With BLYP, we obtain for Na4MgAu (space group I422) a density of states within about 0.4 eV of the Fermi level of 0.372 states/eV per atom. Calculations on Ta2Ga3 (space group P4/m) with WC yield a density of states within about 0.4 eV of the Fermi level of 0.470 states/eV per atom. Calculations on TaRhTe4 (space group Pmn2_1) with PBE+D3(BJ) yield a density of states within about 0.4 eV of the Fermi level of 0.293 states/eV per atom. Calculations on Pt6GeSi2 (space group P-6) with SCAN yield a density of states within about 0.4 eV of the Fermi level of 0.215 states/eV per atom. With r2SCAN+rVV10, we obtain for TiPtSi2 (space group Pm) a density of states within about 0.4 eV of the Fermi level of 0.507 states/eV per atom. Calculations on a barium-on-cerium substitution in CeLaRu4 (space group F-43m) (substituted fraction x = 1/4) with PBEsol yield a density of states within about 0.4 eV of the Fermi level of 1.420 states/eV per atom. With r2SCAN+SOC, we obtain for a tungsten-on-titanium substitution in NiAs-type TiS (substituted fraction x = 1/18) a density of states within about 0.4 eV of the Fermi level of 0.605 states/eV per atom. With PBEsol, we obtain for neutral antisite iridium on the aluminum sublattice in Ir3Al (space group Pm-3m) (32-atom simulation cell) a density of states within about 0.4 eV of the Fermi level of 0.842 states/eV per atom. Calculations on Sn substituting for Zr in TiZrCN (space group R3m) (1 in 7) with r²SCAN yield a density of states within about 0.4 eV of the Fermi level of 0.298 states/eV per atom. Calculations on Pd3PtGe2Si2 (space group Pm) with PBE yield a density of states within about 0.4 eV of the Fermi level of 0.265 states/eV per atom. With PBE+D3, we obtain for neutral antisite indium on the aluminum sublattice (next to 3 N and 1 P) in In3Al3N4P2 (space group P3m1) (36-atom simulation cell) a density of states within about 0.4 eV of the Fermi level of 0.099 states/eV per atom. Calculations on TiNbO4 (space group Cm) with revPBE+U (remark: doubtful) yield a density of states within about 0.4 eV of the Fermi level of 0.359 states/eV per atom. Calculations on a neutral Li interstitial in Si2CGe (space group P3m1) (32-atom cell) with PBE yield a density of states within about 0.4 eV of the Fermi level of 0.190 states/eV per atom. Calculations on MoCrB8 (space group P-1) with PW91 yield a density of states within about 0.4 eV of the Fermi level of 0.118 states/eV per atom. With rev-vdW-DF2, we obtain for a neutral boron vacancy in NiB (space group Cmcm) (24-atom simulation cell) a density of states within about 0.4 eV of the Fermi level of 0.347 states/eV per atom. Calculations on a neutral niobium vacancy (site 2 of 2) in TaNb3N4 (space group Imm2) (32-atom simulation cell) with PBEsol yield a density of states within about 0.4 eV of the Fermi level of 0.262 states/eV per atom.